trigonal AcHgIO$_6$ in P312, neutral interstitial Hg (Hg$_{i}$), 27-atom cell, chemical potentials of the pure elements | SevenNet-0 (machine-learned potential) | formation enthalpy 1.88 eV
GdTaO4 in P2/c | r²SCAN+SOC | maximum local spin moment 6.698 μ_B | maximum absolute local orbital moment 0.007 μ_B
Ca2CdSbBi in Cmc21, (100) surface, 9.3 Å film | PET-OMat-S (machine-learned potential) | E$_{surf}$ 0.64 J/m²
La6Au3Cd2Cu10Sn9 in C2, middle pair | r²SCAN | minimum distance between the two cadmium atoms 4.326 Å
Ga6AlP4As3 in Imm2, neutral As-on-Ga antisite (site 2 of 6), 28-atom cell, from the pure elements | AM05 (remark: doubtful: it includes the strain energy of another functional's geometry) | formation enthalpy 2.30 eV
orthorhombic Cu$_2$Se$_3$Si in Cmc2$_1$, (100) surface plane, 17.2-Å-thick slab | GGA-PBEsol | E$_{surf}$ 0.23 J/m²
TaAu4 in I4/mmm | rev-vdW-DF2 | D(E) averaged from about 0.4 eV below to about 0.4 eV above E$_F$ 0.458 states/eV per atom
tetragonal AsCs$_2$F$_5$ in I4mm, (100) surface plane, 6.6-Å-thick slab | GGA-PBEsol | CBM depth below vacuum 1.61 eV